{"compound": "ZrAgCl6", "space_group": "C2/m", "method": "r²SCAN+rVV10", "hole eff. mass (b direction) [m_e]": 2.5, "hole effective mass along [101] [m_e]": 3.2, "hole effective mass along [10−1] [m_e]": 30}
{"compound": "MoLiKCl6", "space_group": "Cc", "method": "r²SCAN+U+rVV10", "hole eff. mass (b direction) [m_e]": 4.6, "mh* at 6° from [10−1] [m_e]": 5.2, "m* of holes at 31° from the normal to (100) [m_e]": 7.0}
{"compound": "NpInY2O8", "space_group": "Cmmm", "method": "r2SCAN meta-GGA", "mh* (∥ a) [m_e]": 1.2, "c-axis hole effective mass [m_e]": 3.4, "hole eff. mass (b direction) [m_e]": 15}
{"compound": "RhAg3F6", "space_group": "Fmmm", "method": "r2SCAN meta-GGA", "hole eff. mass (b direction) [m_e]": 1.7, "c-axis hole effective mass [m_e]": 4.4, "mh* (∥ a) [m_e]": 4.7}
{"compound": "SeO2", "space_group": "P212121", "method": "r²SCAN+rVV10", "c-axis hole effective mass [m_e]": 2.8, "mh* (∥ a) [m_e]": 9.9, "hole eff. mass (b direction) [m_e]": 13}
{"compound": "BiAgOSe", "space_group": "P4/nmm", "method": "r2SCAN meta-GGA", "hole effective mass mh* in the (001) plane [m_e]": 0.48, "c-axis hole effective mass [m_e]": 1.0}
{"compound": "lanthanum gallogermanate", "space_group": "P321", "method": "r2SCAN meta-GGA", "hole effective mass mh* in the (001) plane [m_e]": 4.2, "c-axis hole effective mass [m_e]": 4.9}
{"compound": "mercuric selenide", "space_group": "Pnma", "method": "r²SCAN+rVV10", "hole eff. mass (b direction) [m_e]": 0.093, "c-axis hole effective mass [m_e]": 0.65, "mh* (∥ a) [m_e]": 5.8, "lab value": "HgSe (zinc blende, F-43m): hole mass = 0.78 m_e"}